With optB86b-vdW, we obtain for a parallel bilayer of WSe2 sliding from AbA BcB to AbA CaC stacking (at -1% biaxial strain, sites lettered from the bottom, anions in capitals) (remark: not checked against measurements) an a (constrained to the lattice constant of an identically strained monolayer) of 3.264 Å, a change in the electrostatic potential jump, upper minus lower vacuum of 93.2 mV, a magnitude of ΔP_2D/2 on switching (out-of-plane dipole per unit area) of 0.413 pC/m, a monolayer 2D elastic constant C11 of 136.0 N/m and a monolayer 2D elastic constant C12 of 24.4 N/m.

Calculations on a 3-layer MoSe$_2$ nanosheet with AbA CaC AbA interlayer registry (sites lettered from the bottom, anions in capitals) with LDA (remark: not checked against measurements) yield a fixed lattice constant (a = a$_{monolayer}$) of 3.244 Å, a dipole potential step (upper vacuum relative to lower vacuum) of 0.0 mV and an OOP 2D polarization (positive when pointing up) of 0.000 pC/m.